{"formula": "2H-molybdenum ditelluride", "case": "-1.5% biaxial strain parallel to (0001)", "xc": "rev-vdW-DF2", "hole mass (harmonic mean over directions) [m_e]": 0.755, "energy relative to the unstrained cell [meV/atom]": 5.700, "mean in-plane stress, positive in tension [GPa]": -2.384}